Simulation summary

[EAM (force field)] C15 TiCo₂ (space group Fd3̄m), under uniaxial strain of +3% in the [001] direction: E_strained − E_unstrained = 5.131 meV atom⁻¹, uniaxial normal stress (compression negative) = 4.112 GPa
[PBEsol] M'-yttrium tantalate, under uniaxial strain of -2% in the [010] direction (remark: doubtful: the k-points may have missed a band edge, or a crossing of bands): average electron effective mass = 1.72 m₀